Simulation summary

Calculations on the reaction Zr* + 4 F* + 4 CH3OH(g) → Zr vacancy + Zr(OCH3)4(g) + 4 HF(g) at a top Zr atom (originally bonded to 6 F; already out on the surface, 6.4 Å from its lattice site) on fluorinated monoclinic ZrO2(-111) surface at a F coverage of 18.0 nm⁻² (rebuilt surface, 1.33 nm² simulation cell) with RPBE//r²SCAN+rVV10 (remark: r2SCAN+rVV10 missed its lab check on which materials etch; the surface has many rebuilt forms, and lower ones may exist; the surface is metastable, as it has a lower form) yield an energy of the overall reaction per atom removed of 3.03 eV.